First-principles data

Zr4VGe3 in I4/mcm, no. 140 / HSE / ΔEf: -0.80 eV per atom
LaPtSi2 in Cmcm / SevenNet-0 (machine-learned potential) / ΔEf: -1.05 eV per atom
Pb2SnTiO6 in P4mm, no. 99 / r²SCAN / ΔEf: -2.10 eV per atom
Nb2WCo4Cu in Pmmm, no. 47 / rev-vdW-DF2 / electronic DOS in a window of about ±0.2 eV centered on the Fermi energy: 0.885 states/eV per atom